LDA (VWN) run on Ir2Mn (space group Cmmm), uniaxial strain ε = +3.6% along [010] finished: net magnetic moment μ = 0.81 μB per atom
hybrid DFT (HSE06) run on BiLi4RbCsSb (space group Pmm2), pressure: 4 GPa finished: calculated VBM–CBM gap = 1.41 eV
TASK run on Hf2VS3Se3 (space group P3m1), in the unit cell of VPt2S3Se3 finished: net magnetic moment μ = 0.12 μB per atom
hybrid DFT (HSE06) run on InZrSeS (space group R3m) finished: calculated VBM–CBM gap = 0.00 eV
DFT-PBEsol run on CsNaS (space group R-3m) finished: electron effective mass = 0.32 m0
r²SCAN+D3(BJ) run on SnIrSe4 (space group C2/m), +0.8% (100) biaxial strain finished: lowest optical phonon frequency at Γ (imaginary shown as negative) = 65.34 cm^-1
MACE-MPA-0 (machine-learned potential) run on Au2Ti2C (space group R-3m) finished: bulk modulus = 121 GPa
DSH run on AlPS3Se (space group P1) finished: calculated smallest valence-to-conduction band gap at the same k-point = 3.883 eV
DFT (LDA) run on In2Mg2O5 (space group R3m) finished: electron effective mass = 0.23 m0
DFT (r2SCAN) run on GaZn2CuTe4 (space group I-42m) finished: enthalpy of formation = -0.45 eV/atom
PBEsol+DMFT run on Co4SiGe (space group Imma) finished: largest lasting magnetic moment of any d shell in the paramagnetic regime = 0.419 μB, largest instantaneous d-shell moment m_inst = 1.449 μB, ratio of the quasiparticle effective mass to the band mass = 1.687
DFT (LDA) run on Zn2MgTe3 (space group C222_1), in the unit cell of CdZn2Te3 finished: calculated smallest valence-to-conduction band gap at the same k-point = 1.414 eV